Calculated properties

PBEsol predicts that Ag1 Na1 Sc2 Se1 Te3 in P4/mmm (remark: doubtful: the cell and its end members may not have kept one structure) has a ΔH_mix relative to NaAgSc2Te4 (P4/mmm) and NaAgSc2Se4 (P4/mmm) of 13.87 meV/atom.
MS2 gives Ag1 Na1 Sc2 Se2 Te2 in P4/mmm (remark: doubtful: it includes the strain energy of another functional's geometry) a ΔH_mix relative to NaAgSc2Te4 (P4/mmm) and NaAgSc2Se4 (P4/mmm) of 17.91 meV/atom.